NaLiBe3O4 (space group I41/a) was studied in r2SCAN, where its density ρ equals 2.84 g/cm^3, its decomposition energy (negative if stable) equals -20 meV/atom and its atomisation energy per atom equals 5.41 eV atom⁻¹.
Within HSE06, SrNiO3 (space group Pnma) is found to have a theoretical bandgap energy of 3.23 eV.
Within r²SCANh, Te2O5 (space group P21, No. 4) is found to have a net spin moment of 0.00 Bohr magnetons per atom.
LaSc4As5 (space group I4/m) was studied in r2SCAN, where its volume equals 22.5 A^3/atom.
Na2MgSnSe4 (space group I-42m, No. 121) was studied in r²SCAN+rVV10, where its volume equals 24.5 A^3/atom.
The (0 1 0) surface plane of NaLiSn2N2 (space group Pmc21, No. 26) was studied in r²SCAN+rVV10, where its surface energy per unit area equals 0.90 J m-2.
Within r²SCANh, Zn14AuInS16 (space group I-42m) is found to have a volume of 20.1 A^3/atom.
CaNiAs (space group Pnma, No. 62) was studied in r2SCAN, where its volume equals 17.6 A^3/atom.
Within r2SCAN, Chevrel-phase UMo6S8 is found to have a formation enthalpy of -1.01 eV atom⁻¹.
Within r2SCAN, the v_{O}[0] defect in ErY2CuO6 (space group P1, No. 1) (remark: 4f moments left out) is found to have a net magnetic moment of the vacancy supercell relative to the pristine supercell of 2 Bohr magnetons.
Within r²SCAN+U ΔSCF, scaled to measurement, Ba2LuHfHO5 (space group P4/mmm) is found to have an estimated energy of the first Ce³⁺ 4f–5d absorption band of 1.89 eV.
Within PBEsol, YGe (space group Pnma, No. 62) is found to have a volume of 22.0 A^3/atom.
KBaHfWO6 (space group F-43m) was studied in r2SCAN, where its net spin moment equals 0.00 Bohr magnetons per atom.
The (1 0 0) surface plane of Ag3SbSe2S2 (space group C2, No. 5) was studied in r²SCAN+rVV10, where its surface energy per unit area equals 0.34 J m-2.
Within r2SCAN, MgHf4Nb6Sn4C8 (space group P2/m, No. 10) is found to have a formation enthalpy of -0.67 eV atom⁻¹.
Within r²SCAN+rVV10, AgCu2VTe4 (space group P-42m) is found to have a volume of 26.9 A^3/atom.
Within HSE06, CaAlCrO4 (space group Pnma, No. 62) is found to have a bulk modulus calculated with the HSE06 hybrid functional of 199 GPa, a modulus of rigidity from HSE06 of 125 GPa and a Young's modulus E from the HSE06 hybrid functional of 310 GPa.
Within r²SCAN, harmonic, Ba35PtO36 (space group Amm2, No. 38) is found to have a lowest Γ-point optical phonon frequency (r2SCAN, negative if imaginary) of 40 cm⁻¹, a maximum Γ-point phonon frequency ω_max (r²SCAN, no non-analytic term correction) of 469 cm⁻¹, a lowest wavenumber of the cell-doubling phonons calculated with r2SCAN (negative if imaginary) of 23 cm⁻¹, a largest imaginary phonon frequency (r2SCAN, given as negative, 0 if none) of 0 cm⁻¹, a highest r2SCAN phonon frequency of 469 cm⁻¹ and an average phonon frequency ⟨ω⟩ calculated with r2SCAN of 180 cm⁻¹.
The (1 1 0) surface plane of RbBaCuSnSe4 (space group I-4, No. 82) was studied in r2SCAN, where its surface energy per unit area equals 0.29 J m-2.
Within r2SCAN, BiAuO2 (space group Pnma, No. 62) is found to have a G of 20 GPa and a Young's modulus E of 54 GPa.
Within r2SCAN, ThZrSb (space group P4/nmm, No. 129) is found to have a mean formation energy of a set of vacancies of 2.19 eV.
Within r2SCAN, Y2Be3N4 (space group Fmmm, No. 69) is found to have a volume of 11.0 A^3/atom.
CsTi6O6N3 (space group P-31m, No. 162) was studied in r2SCAN, where its formation enthalpy equals -2.65 eV atom⁻¹.
Within r2SCAN, Ni4Al3Si (space group P-3m1) is found to have a formation enthalpy of -0.56 eV atom⁻¹.